Calculated properties

the cadmium aluminum bismuth telluride CdAlBiTe (space group Pmn2_1) was studied in r2SCAN meta-GGA, where its density equals 5.90 g/cm³, its energy above competing phases equals -1 meV/atom and its cohesive energy equals 2.59 eV/atom.
Hf2ZrC2 (space group C2/m) was studied in r2SCAN meta-GGA, where its volume equals 15.2 Å³/atom.
As1 P1 Sn1 Zn1 (space group Cc) was studied in r2SCAN meta-GGA, where its net magnetic moment equals 0.00 μB/atom.
Sr15Cu8CdO24 (space group C2) was studied in r²SCAN+U, where its net magnetic moment equals 0.00 μB/atom.
intermetallic Ni3Sn (space group Pmmn) was studied in r2SCAN meta-GGA, where its formation energy equals -0.12 eV/atom. In the lab, Ni3Sn (P63/mmc) shows a formation enthalpy of -97.3 kJ/mol (298 K).
the barium calcium iodide BaCa2I6 (space group P-31m) was studied in r2SCAN meta-GGA, where its net magnetic moment equals 0.00 μB/atom.
Within r2SCAN meta-GGA, the neodymium iron boride NdFe4B4 (space group P4_2/n) is found to have a volume of 10.9 Å³/atom.
Within r2SCAN meta-GGA, intermetallic Sc5Au4Tl (space group P4/mmm) (remark: +0.92 eV and +0.95 eV on other faces) is found to have an adsorption energy of H less that of CO by r2SCAN of 2.98 eV.
an intermetallic PbSn3(103) slab (space group P-4m2) was studied in r²SCAN+rVV10, where its surface energy equals 0.64 J/m2.
Fe6CoSi (space group P4/mmm) was studied in r2SCAN meta-GGA, where its energy of the cheapest swap of two unlike atoms equals -0.21 eV.
Antisite Zr on the Sc sublattice in thallium scandium zirconium selenide TlScZrSe5 (space group Cmcm) was studied in a hydrogen-like model (on r²SCAN+rVV10's band mass) (remark: a hydrogen-like estimate), where its defect's donor level by HSE06, below the conduction-band bottom equals 0.03 eV and its defect's deepest level by HSE06, from the nearer band edge equals 0.03 eV.
Ta3AsTe3 (space group P63/m) was studied in DFT (PBEsol), where its formation energy equals -0.43 eV/atom.